{"formula": "paramontroseite VO₂", "sg": "Pnma", "xc": "r²SCAN", "degree of elongation of the equilibrium particle shape": 1.11, "flatness of the Wulff polyhedron": 1.05, "dominant facet family's share of the equilibrium crystal shape (ECS) area [%]": 45, "area-weighted mean surface energy from the Wulff construction [J/m²]": 0.55, "formation energy E_f of 5 nm NPs [eV/atom]": -2.522, "particle sphericity from the Wulff construction": 0.91}
{"formula": "BaPbAl4O2(BO3)4", "sg": "P-1", "xc": "r²SCAN", "degree of elongation of the equilibrium particle shape": 1.86, "flatness of the Wulff polyhedron": 1.41, "dominant facet family's share of the equilibrium crystal shape (ECS) area [%]": 34, "area-weighted mean surface energy from the Wulff construction [J/m²]": 0.50, "formation energy E_f of 5 nm NPs [eV/atom]": -2.775, "particle sphericity from the Wulff construction": 0.80}
{"formula": "La₁₂GaSi₅", "sg": "Immm", "xc": "r2SCAN+rVV10", "degree of elongation of the equilibrium particle shape": 1.03, "flatness of the Wulff polyhedron": 1.03, "dominant facet family's share of the equilibrium crystal shape (ECS) area [%]": 31, "area-weighted mean surface energy from the Wulff construction [J/m²]": 1.03, "formation energy E_f of 5 nm NPs [eV/atom]": -0.318, "particle sphericity from the Wulff construction": 0.96}
{"formula": "Sc₅SiTe₅", "sg": "C2/m", "xc": "r2SCAN+rVV10", "degree of elongation of the equilibrium particle shape": 1.13, "flatness of the Wulff polyhedron": 1.09, "dominant facet family's share of the equilibrium crystal shape (ECS) area [%]": 36, "area-weighted mean surface energy from the Wulff construction [J/m²]": 0.62, "formation energy E_f of 5 nm NPs [eV/atom]": -1.168, "particle sphericity from the Wulff construction": 0.83}
{"formula": "hcp Al", "sg": "P63/mmc", "xc": "r²SCAN", "degree of elongation of the equilibrium particle shape": 1.03, "flatness of the Wulff polyhedron": 1, "dominant facet family's share of the equilibrium crystal shape (ECS) area [%]": 37, "area-weighted mean surface energy from the Wulff construction [J/m²]": 0.89, "formation energy E_f of 5 nm NPs [eV/atom]": 0.154, "particle sphericity from the Wulff construction": 0.93, "observed": "Al (Fm-3m): mean surface energy = 1.08 J/m² (at the melting point)"}
{"formula": "4Hc-TaSe₂", "sg": "P6₃mc", "xc": "r2SCAN+rVV10", "degree of elongation of the equilibrium particle shape": 1, "flatness of the Wulff polyhedron": 4.33, "dominant facet family's share of the equilibrium crystal shape (ECS) area [%]": 54, "area-weighted mean surface energy from the Wulff construction [J/m²]": 0.40, "formation energy E_f of 5 nm NPs [eV/atom]": -0.836}
{"formula": "Co3Ru", "sg": "P-6m2", "xc": "r²SCAN", "degree of elongation of the equilibrium particle shape": 1.03, "flatness of the Wulff polyhedron": 1, "dominant facet family's share of the equilibrium crystal shape (ECS) area [%]": 35, "area-weighted mean surface energy from the Wulff construction [J/m²]": 2.35, "formation energy E_f of 5 nm NPs [eV/atom]": 0.365, "particle sphericity from the Wulff construction": 0.95}
{"formula": "Ba₆Os₂ON₆", "sg": "R-3", "xc": "r²SCAN", "degree of elongation of the equilibrium particle shape": 1, "flatness of the Wulff polyhedron": 1.28, "dominant facet family's share of the equilibrium crystal shape (ECS) area [%]": 30, "area-weighted mean surface energy from the Wulff construction [J/m²]": 0.58, "formation energy E_f of 5 nm NPs [eV/atom]": -0.885, "particle sphericity from the Wulff construction": 0.94}
{"formula": "CsNi₂₇Ge₉Te₁₈", "sg": "R3m", "xc": "r2SCAN+rVV10", "degree of elongation of the equilibrium particle shape": 1, "flatness of the Wulff polyhedron": 7.19, "dominant facet family's share of the equilibrium crystal shape (ECS) area [%]": 75, "formation energy E_f of 5 nm NPs [eV/atom]": -0.170}
{"formula": "Ti29N30", "sg": "P4/m", "xc": "r²SCAN", "degree of elongation of the equilibrium particle shape": 1, "flatness of the Wulff polyhedron": 1.08, "dominant facet family's share of the equilibrium crystal shape (ECS) area [%]": 58, "area-weighted mean surface energy from the Wulff construction [J/m²]": 1.48, "formation energy E_f of 5 nm NPs [eV/atom]": -1.797, "particle sphericity from the Wulff construction": 0.81}
{"formula": "Cs₂HgSnS₄", "sg": "P-1", "xc": "r2SCAN+rVV10", "degree of elongation of the equilibrium particle shape": 1.26, "flatness of the Wulff polyhedron": 1.2, "dominant facet family's share of the equilibrium crystal shape (ECS) area [%]": 27, "area-weighted mean surface energy from the Wulff construction [J/m²]": 0.21, "formation energy E_f of 5 nm NPs [eV/atom]": -0.810, "particle sphericity from the Wulff construction": 0.86}
{"formula": "Rh7AsP3", "sg": "P4/nmm", "xc": "r²SCAN", "degree of elongation of the equilibrium particle shape": 1, "flatness of the Wulff polyhedron": 15.86, "dominant facet family's share of the equilibrium crystal shape (ECS) area [%]": 89, "area-weighted mean surface energy from the Wulff construction [J/m²]": 0.27, "particle sphericity from the Wulff construction": 0.34}
{"formula": "Cs₂BaZn₄Ga₄Sb₈O₃₂", "sg": "P-4", "xc": "r²SCAN", "remark": "with most of the surface rearranged", "degree of elongation of the equilibrium particle shape": 2.25, "dominant facet family's share of the equilibrium crystal shape (ECS) area [%]": 46, "area-weighted mean surface energy from the Wulff construction [J/m²]": 0.89, "formation energy E_f of 5 nm NPs [eV/atom]": -1.689}
{"formula": "Y6Al3O", "sg": "Cmc21", "xc": "r2SCAN+rVV10", "degree of elongation of the equilibrium particle shape": 1.02, "flatness of the Wulff polyhedron": 1.05, "dominant facet family's share of the equilibrium crystal shape (ECS) area [%]": 19, "area-weighted mean surface energy from the Wulff construction [J/m²]": 1.22, "formation energy E_f of 5 nm NPs [eV/atom]": -0.628, "particle sphericity from the Wulff construction": 0.97}
{"formula": "Ti₁₇O₃₂", "sg": "C2/m", "xc": "r²SCAN", "degree of elongation of the equilibrium particle shape": 1.15, "flatness of the Wulff polyhedron": 1.21, "dominant facet family's share of the equilibrium crystal shape (ECS) area [%]": 40, "area-weighted mean surface energy from the Wulff construction [J/m²]": 0.83, "formation energy E_f of 5 nm NPs [eV/atom]": -3.195, "particle sphericity from the Wulff construction": 0.86}
{"formula": "CsTaO₃", "sg": "P2₁/c", "xc": "r2SCAN+rVV10", "degree of elongation of the equilibrium particle shape": 2.03, "flatness of the Wulff polyhedron": 1.05, "dominant facet family's share of the equilibrium crystal shape (ECS) area [%]": 41, "area-weighted mean surface energy from the Wulff construction [J/m²]": 0.49, "formation energy E_f of 5 nm NPs [eV/atom]": -2.810, "particle sphericity from the Wulff construction": 0.86}